Simulation summary

Calculations on an O atom (bonded to 3 Ga; 2.89 Å from the defect) at an O vacancy (charge +2; the missing O was bonded to 3 Ga; nearest metals Ga at 1.8 Å, Ga at 2.5 Å, Ga at 2.5 Å, Ga at 2.5 Å and Ga at 3.1 Å) in amorphous form of Ga₂O₃ with LAK on r2SCAN geometries (remark: such values missed their lab check; a learned potential made the glass; includes a lasting rearrangement of the glass) yield a C_Q (e²qQ/h) of ¹⁷O of 6.78 MHz.